{"formula": "RbCrH3", "sg": "P63/mmc", "xc": "DFT (r2SCAN)", "theoretical density [g/cm3]": 2.81, "cohesion energy [eV per atom]": 2.40, "total DOS at the Fermi energy [per eV per atom]": 0.083}
{"formula": "CsRuO3", "sg": "Pbcm", "xc": "DFT (r2SCAN)", "theoretical density [g/cm3]": 4.74, "formation energy with respect to competing phases [meV/atom]": 210, "cohesion energy [eV per atom]": 4.30}